First-principles data

Task: estimate the LDA result for GaAl<sub>2</sub> intermetallic in No. 164 (ε<sub>biax</sub> = +2.4% in the (0001) plane, all other strains zero).
Answer: average DOS within approximately ±0.2 eV of the Fermi level 0.391 states/eV per atom, average Fermi velocity 13.78 10⁵ m/s, E<sub>strained</sub> − E<sub>unstrained</sub> 8.438 meV atom⁻¹ and average in-plane normal stress (+ tensile, − compressive) 3.098 GPa

Task: estimate the r2SCAN result for MoReS<sub>3</sub>Te in No. 156 (biaxially strained by -1.5% in the (0001) plane).
Answer: average DOS within approximately ±0.2 eV of the Fermi level 0.293 states/eV per atom

Task: estimate the LDA result for niobium nickel silicide (NbNiSi) in No. 216 (same cell size and shape as MoNiSi).
Answer: average DOS within approximately ±0.2 eV of the Fermi level 0.859 states/eV per atom, average Fermi velocity 3.347 10⁵ m/s and highest spin moment of any atom 0.000 μ_B

Task: estimate the LAK result for WGeSi in No. 107 (ε<sub>biax</sub> = +1.5% in the (001) plane, all other strains zero).
Answer: average DOS within approximately ±0.2 eV of the Fermi level 0.084 states/eV per atom, E<sub>strained</sub> − E<sub>unstrained</sub> 9.926 meV atom⁻¹ and average in-plane normal stress (+ tensile, − compressive) 7.196 GPa

Task: estimate the MS2 result for a free-standing 2D crystal of TiSSe.
Answer: average DOS within approximately ±0.2 eV of the Fermi level 0.136 states/eV per atom

Q: What does PBEsol give for titanium tantalum nitride (TiTaN<sub>2</sub>) in No. 156?
A: The average DOS within approximately ±0.2 eV of the Fermi level is 0.703 states/eV per atom and the average Fermi velocity is 2.791 10⁵ m/s.

Task: estimate the r2SCAN+rVV10 result for ScB<sub>3</sub>N<sub>4</sub> in No. 187.
Answer: average DOS within approximately ±0.2 eV of the Fermi level 0.143 states/eV per atom

Task: estimate the PBEsol result for vanadium niobium carbide (VNbC<sub>2</sub>) in No. 187.
Answer: average DOS within approximately ±0.2 eV of the Fermi level 0.488 states/eV per atom, average Fermi velocity 4.356 10⁵ m/s, Hill shear modulus 147.6 GPa, modulus of elasticity (Hill average) 382.8 GPa, single-crystal elastic constant C11 549.7 GPa and single-crystal elastic constant C12 175.3 GPa